Computed values

We ran r2SCAN meta-GGA on Pb₄SSe₂Te(110) [P4/mmm, #123] (6.2 Å slab) and found that its CBM depth below vacuum is 3.01 eV.
When a neutral interstitial argon atom in La₂TiIr₄P₃ [P4̄m2, #115] (30-site supercell, all Δμ = 0 relative to the elemental phases) is calculated with r2SCAN meta-GGA, the defect formation energy is 9.05 eV.
When the (100) surface of CoPTe [Pmn21] (5.4 Å film) is calculated with HSE06 hybrid DFT (remark: doubtful), the CBM depth below vacuum is 4.58 eV.
We ran r2SCAN meta-GGA on HfTiMoCo(110) [F4̄3m, #216] (8.8 Å slab) and found that its electronic density of states near the Fermi level (within about 0.2 eV) is 1.051 states/eV per atom.
We ran HSE06 hybrid DFT on the (100) surface of Th2Pd2In [P4/mbm] (11.7 Å film) and found that its electronic density of states near the Fermi level (within about 0.2 eV) is 0.687 states/eV per atom.
When S substituting for O (site 2 of 3) in KInGe2O6 [C2/c] (1 in 24) is calculated with HSE06 hybrid DFT, the computed widest gap in the density of states around EF is 3.429 eV and the computed energy gap between occupied and unoccupied states is 3.429 eV.
When a gold-on-platinum substitution (site 1 of 3) in Pt₅Al [Cmmm, #65] (1-in-30 replacement) is calculated with HISS, the electronic density of states near the Fermi level (within about 0.4 eV) is 0.493 states/eV per atom.
When a neutral vacancy on the selenium sublattice (site 2 of 5) in HfPt₄Se₁₀ [P3̄m1, #164] (45 atoms/cell) is calculated with mBEEF, the electronic density of states near the Fermi level (within about 0.4 eV) is 0.187 states/eV per atom.